Simulation summary

Calculations on a neutral native Ag interstitial in LaAgGa2Al (I-4m2) (25-atom cell, from the pure elements) with r2SCAN yield a formation energy of 2.8 eV.

Calculations on the neutral Ni vacancy (7-fold site) in Hf2CoNi2Si4 (P3m1) (36-atom cell, from the pure elements) with r2SCAN yield a formation energy of 2.0 eV.